Calculated properties

Q: What does GGA-PBEsol give for YCuMo2O8 (P-1)?
A: The bulk modulus is 86 GPa.

Task: estimate the HSE06 hybrid DFT result for rhombohedral BaTiO3.
Answer: calculated band gap 3.80 eV
As measured, BaTiO3 (P4mm) has a band gap of 3.1 eV (single crystal).

Task: estimate the GGA-PBEsol result for TiW2N3 (Cm).
Answer: formation energy -0.96 eV/atom

Q: What does GGA-PBEsol give for Zr2TaSiC4 (P3m1)?
A: The calculated band gap is 0.00 eV.

Q: What does DFT-LDA give for LiIn5 (P4/mmm)?
A: The density of states within about 0.2 eV of the Fermi level is 0.456 states/eV per atom.

Q: What does GGA-PBEsol give for GaAl5P6 (C222) (remark: without LO-TO splitting)?
A: The highest zone-center phonon frequency is 447 cm-1.

Task: estimate the DSH result for NaMg2AlS4 (I-42m) (-1.2% biaxial strain in the (100) plane).
Answer: calculated band gap 5.53 eV

Q: What does PBE0-1/3 give for Y2BiSbO8 (Cmmm)?
A: The calculated smallest direct gap is 3.335 eV.